{"compound": "SnMn3C", "space_group": "Pm-3m", "method": "DFT-r2SCAN", "volume [Å3/atom]": 13.8}
{"compound": "(1-11)-oriented Al15PdY16O48 surface", "space_group": "P-1", "method": "DFT-r2SCAN", "surface energy γ [J/m2]": 1.61}
{"compound": "Pd48BP15", "space_group": "Cm", "method": "DFT-r2SCAN", "D_calc [g cm⁻³]": 9.97, "signed distance to the hull of all other phases (positive above) [meV atom⁻¹]": -2, "atomization energy per atom [eV per atom]": 4.46, "total density of states (TDOS) at EF [per eV per atom]": 0.32}
{"compound": "(140)-oriented NbAg2KSe4 surface", "space_group": "Ama2", "method": "r2SCAN+rVV10", "surface energy γ [J/m2]": 0.24}
{"compound": "Al2CdSe4", "space_group": "Fd-3m", "method": "DFT-HSE06", "HSE06 hole complexity factor": 4.5, "HSE06 hole effective mass along the lightest direction [mₑ]": 0.95, "HSE06 hole effective mass along the heaviest direction [mₑ]": 0.95, "min[E_VB1(k) − E_VB2(k)] for the top two valence bands near the VBM (HSE06) [eV]": 0.00, "assured hole Fermi surface complexity factor (HSE06)": 3.9, "assured DOS mass md* for holes from HSE06 [mₑ]": 2.32}
{"compound": "BaSeO3", "space_group": "P21/m", "method": "optB86b-vdW", "volume [Å3/atom]": 17.3}
{"compound": "tetradymite-type Bi2Te2Se", "space_group": "R-3m", "method": "rev-vdW-DF2", "formation energy [eV per atom]": -0.29, "experimental value": "formation enthalpy -112 kJ/mol"}
{"compound": "ZrCu2Te3", "space_group": "C2/m", "method": "r2SCAN+rVV10", "elongation of the equilibrium crystal habit": 1.37, "flatness of the equilibrium crystal habit": 1.48, "dominant facet family's share of the equilibrium crystal shape (ECS) area [%]": 35, "surface energy weighted by Wulff facet area fractions [J/m2]": 0.46, "formation energy E_f of 5 nm NPs [eV per atom]": -0.494, "Wulff crystal sphericity": 0.85}
{"compound": "CuCd15Se16", "space_group": "Im-3m", "method": "B3LYP", "formation energy [eV per atom]": -0.51}
{"compound": "Rh7CrBa8F40", "space_group": "P-1", "method": "HSEsol", "theoretical band gap Eg [eV]": 3.27}
{"compound": "Zn3LaSi", "space_group": "I4mm", "method": "DFT-r2SCAN", "volume [Å3/atom]": 18.7}
{"compound": "Zn2SnSiP4", "space_group": "I-4", "system": "(110) surface", "method": "r2SCAN+rVV10", "EA (semi-local DFT) [eV]": 4.12, "semilocal ionisation potential IP = E_vac − EV [eV]": 5.55}